Computed values

compound & space group & system & method & remark & ΔE$_f$ [eV/atom] & lab value \\
\hline
tetragonal Al$_2$AsSb & P$\bar{4}$m2 & - & revPBE & - & -0.31 & - \\
orthorhombic IrPtSi$_2$ & Pmn2$_1$ & - & DFT (PBE) & - & -0.73 & - \\
monoclinic Ga$_3$AlAs$_3$Bi & Pm & - & DFT (PBE) & doubtful: it includes the strain energy of another functional's geometry & -0.22 & - \\
trigonal In$_2$Ga$_2$SSe$_3$ & P3m1 & - & PET-OMat-S+D3(BJ) (machine-learned potential) & - & -0.53 & - \\
trigonal WSnS$_3$Se & P3m1 & - & PBE+D3(BJ) & - & -0.43 & - \\
orthorhombic ZnSiO$_3$ & Ibam & - & MACE-MPA-0 (machine-learned potential) & - & -2.40 & ZnSiO3 (phase not stated): formation enthalpy -1260 kJ/mol (298 K) \\
monoclinic Pb$_2$SiC & Cm & - & WC & doubtful: it includes the strain energy of another functional's geometry & 0.64 & - \\
orthorhombic SnGe$_2$C$_3$ & Imm2 & - & PET-MAD-S 1.6 (machine-learned potential) & - & 0.51 & - \\
Ga7P6As & R3m & - & DFT (PBE) & - & -0.41 & - \\
tetragonal KYSn$_2$O$_6$ & I$\bar{4}$2m & - & MACE-MPA-0+D3(BJ) (machine-learned potential) & - & -2.31 & - \\
rhombohedral Co$_2$Ni$_2$Mn & R$\bar{3}$m & - & DFT (PBEsol) & - & 0.03 & - \\
Cs2ThF6 & P-62m, #189 & - & DFT-LDA & - & -3.85 & - \\
orthorhombic YSc$_2$In$_2$N$_5$ & Amm2 & - & r2SCAN meta-GGA & - & -1.21 & - \\
cubic Zr$_3$TaC$_4$ & Pm$\bar{3}$m & - & optB88-vdW & doubtful: it includes the strain energy of another functional's geometry & -0.99 & - \\
monoclinic YSc$_2$Al$_3$N$_6$ & C2 & - & rSCAN & doubtful: it includes the strain energy of another functional's geometry & -1.64 & - \\
InAuO & Pma2 & - & rev-vdW-DF2 & - & -0.35 & - \\
trigonal MgCd$_3$S$_2$Te$_2$ & P3m1 & - & DFT (PBE) & - & -0.68 & - \\
trigonal Pt$_2$Mo$_2$Se$_5$Te$_3$ & P3m1 & - & optB88-vdW & doubtful: it includes the strain energy of another functional's geometry & -0.13 & - \\
hexagonal Cs$_2$Zn$_3$N$_2$Se & P6/mmm & - & DFT (PBE) & - & -0.17 & - \\
10H-ZnS & P63mc & - & r2SCAN meta-GGA & - & -1.00 & ZnS (phase not stated): formation enthalpy -205.6 kJ/mol (298 K) \\
hexagonal CoNi$_4$Pd$_5$ & P$\bar{6}$m2 & - & DFT (PBE) & doubtful: it includes the strain energy of another functional's geometry & 0.19 & - \\
trigonal HfSnS$_2$Se$_2$ & P3m1 & - & rev-vdW-DF2 & - & -0.93 & - \\
tetragonal Li$_3$PS$_2$Se$_2$ & P$\bar{4}$2$_1$m & Cmm2-ordered, unlike-pair fraction 29% & PET-OMAD-S (machine-learned potential) & doubtful: the cells may differ in a second way, such as a distortion that only some of them made, so their differences needn't come from the stated change & -0.85 & - \\
tetragonal Sc$_2$Y$_2$AlN$_5$ & I4mm & - & DFT (PBE) & - & -1.53 & - \\